formula & symmetry & method & result \\
\hline
MnAg$_{2}$K$_{3}$Cl$_{8}$ & P$\bar{3}$m1 & r2SCAN+U+rVV10 & saturation magnetic polarisation J$_{s}$ 0.12 T; electron spin polarisation at ε$_{F}$ 100 % \\
ZnRh$_{6}$Fe$_{5}$ & Immm & r²SCAN & saturation magnetic polarisation J$_{s}$ 1.64 T; electron spin polarisation at ε$_{F}$ -72 % \\
Cr$_{5}$InSe$_{8}$ & C2/m & r²SCAN & saturation magnetic polarisation J$_{s}$ 0.58 T \\
PdZnCuF$_{6}$ & C2/c & r2SCAN+U & saturation magnetic polarisation J$_{s}$ 0.11 T \\